Within r²SCAN molecular dynamics, the recoil ejection of Mo from the surface of N-modified Mo(100) (10.1 N nm⁻² added to the bare surface) (outward kick perpendicular to the surface on the Mo atom (9 Mo-Mo plus 4 Mo-N surface bonds, 0.25 Å below the top atom), 0.79 nm² supercell at 0 K, one trajectory after 7.634 eV recoil) is found to have an upward displacement of the Mo atom at 176.58 fs of 3.52 Å and an upward displacement of the Mo atom at 227.11 fs of 4.00 Å.